DFT results

Within DFT-r2SCAN, Ca in solid solution in cubic Al in Fm-3m, #225 (remark: this method missed its lab check on differences between solutes) is found to have an equilibrium vacancy-mechanism diffusion activation energy Q, measured from its lowest-energy site of 1.16 eV.
Cd in solid solution in hexagonal Os in P6_3/mmc, #194 was studied in PBEsol on r2SCAN geometries (remark: the same calculation in r2SCAN missed its lab check on differences between solutes), where its equilibrium vacancy-mechanism diffusion activation energy Q, measured from its lowest-energy site equals 6.07 eV.